Co₃Mn₂Cr₃O₁₆ (Cm, monoclinic) was studied in r2SCAN+U, where its per-atom electron population of the occupied O(2p) states equals 4.8 and its centroid of the occupied O 2p PDOS (E_VBM = 0) equals -3.65 eV.

Within r2SCAN shifted to the HSE06 gap, CdScIO₆ (P3̄1c, trigonal) is found to have a static index of refraction (electronic only) of 1.93, an electronic dielectric constant of 3.73, an index of refraction n for 589 nm light of 1.97, a Δn(λ → ∞) of 0.087, a birefringence (λ = 589 nm) of 0.091 and an Abbe number (νd) of 34.